Computed values

We ran HSE06-D3(BJ)//r2SCAN+rVV10 on the reaction [C4H12NSi]* + Ru(dmbd)(CO)3 → [C4H12NSi]Ru(dmbd)(CO)2* + CO (Ru(dmbd)(CO)3 = tricarbonyl(2,3-dimethylbutadiene)ruthenium) at a full inhibitor layer of bis(dimethylamino)dimethylsilane (bound by SiMe2(NMe2)2 + H* → SiC4H12N* + C2H7N; 2.1 per nm²) on a-SiO₂ with a surface OH coverage of 4.1 per nm² (in-plane cell area 1.45 nm²) (remark: not checked against measurements; an unconfirmed saddle; one patch of a glass that a learned potential made; the slab has a lower form) and found that its transition-state energy referenced to the reactants at infinite separation is 1.21 eV and its activation energy from the adsorbed state is 1.97 eV.
When the reaction O-[C3H9Si]* + GaCl3 → O-GaCl2* + [C3H9Si]Cl at a full inhibitor layer of (dimethylamino)trimethylsilane (bound by SiMe3(NMe2) + H* → SiC3H9* + C2H7N; 2.7 per nm²) on a-Al₂O₃ with a surface OH coverage of 7.2 per nm² (in-plane cell area 1.11 nm²) is calculated with r2SCAN+rVV10 (remark: not checked against measurements; one patch of a glass that a learned potential made; the slab has a lower form), the transition-state energy referenced to the reactants at infinite separation is 0.24 eV, the activation energy from the adsorbed state is 1.57 eV, the energy change of reaction from isolated reactants to adsorbed products is -0.08 eV and the overall reaction energy, separated reactants to separated products is 0.07 eV.
When the reaction Hf(NO3)4 → HfN4O12* (with its ring open) at a full inhibitor layer of bis(dimethylamino)dimethylsilane (bound by SiMe2(NMe2)2 → SiC6H17N2* + ½ H2; 1.9 per nm²) on clean (0001) surface of ruthenium (in-plane cell area 1.57 nm²) is calculated with rev-vdW-DF2//r2SCAN+rVV10 (remark: not checked against measurements; the inhibitors move aside, over an unknown barrier), the transition-state energy referenced to the reactants at infinite separation is -2.04 eV, the activation energy from the adsorbed state is 0.21 eV and the energy change of reaction from isolated reactants to adsorbed products is -3.21 eV.
When the reaction Mo(C6H6)2 → C12H11Mo* + H* (by C-H scission) at a full inhibitor layer of (dimethylamino)trimethylsilane (bound by SiMe3(NMe2) → SiC5H14N* + ½ H2; 2.0 per nm²) on clean (110) surface of tungsten (in-plane cell area 1.48 nm²) is calculated with rev-vdW-DF2//r2SCAN+rVV10 (remark: not checked against measurements; a structure isn't fully relaxed; the inhibitors move aside, over an unknown barrier), the transition-state energy referenced to the reactants at infinite separation is 1.33 eV and the transition-state destabilization by the inhibitor (positive if raised), inhibited minus uninhibited surface at their respective best sites is 4.52 eV.
When the reaction RuCpEt(CO)2 → Ru(C5H5)Et(CO)* + CO (RuCpEt(CO)2 = dicarbonyl(cyclopentadienyl)(ethyl)ruthenium) at a full inhibitor layer of acetic acid (bound by AcOH + NH2* → C2H3O2* + NH3; 4.3 per nm²), less one molecule per cell, on a-Si₃N₄ surface bearing 4.3 NH₂ groups and 4.3 NH groups per nm² (in-plane cell area 1.16 nm²) is calculated with HSE06-D3(BJ)//r2SCAN+rVV10 (remark: not checked against measurements; an unconfirmed saddle; its edge-sharing tetrahedra may be unusually reactive; one patch of a glass that a learned potential made; the slab has a lower form), the transition-state energy referenced to the reactants at infinite separation is 1.60 eV, the activation energy from the adsorbed state is 2.46 eV and the transition-state destabilization by the inhibitor (positive if raised), inhibited minus uninhibited surface at their respective best sites is 0.27 eV.
We ran optB88-vdW//r2SCAN+rVV10 on the reaction MoOCl4 → MoOCl3* + Cl* at a full inhibitor layer of acetylacetone (enol) (bound by Hacac → C5H7O2* + ½ H2; 3.4 per nm²), less one molecule per cell, on bare TiN(100) slab (in-plane cell area 1.78 nm²) (remark: not checked against measurements; from a constrained structure, not a true saddle; its electronic state is in doubt) and found that its transition-state energy referenced to the reactants at infinite separation is -2.77 eV and its transition-state destabilization by the inhibitor (positive if raised), inhibited minus uninhibited surface at their respective best sites is 1.99 eV.
When the reaction Ru(EtCp)2 → C14H17Ru* + H* (by C-H scission; Ru(EtCp)2 = bis(ethylcyclopentadienyl)ruthenium) at a full inhibitor layer of 3-hexyne (bound by hexyne → C6H9* + ½ H2; 2.7 per nm²), less one molecule per cell, on clean (111) surface of copper (in-plane cell area 1.48 nm²) is calculated with rev-vdW-DF2//r2SCAN+rVV10 (remark: not checked against measurements; the inhibitors move aside, over an unknown barrier), the transition-state energy referenced to the reactants at infinite separation is 0.92 eV, the activation energy from the adsorbed state is 1.81 eV, the transition-state destabilization by the inhibitor (positive if raised), inhibited minus uninhibited surface at their respective best sites is 0.57 eV and the energy change of reaction from isolated reactants to adsorbed products is 0.04 eV.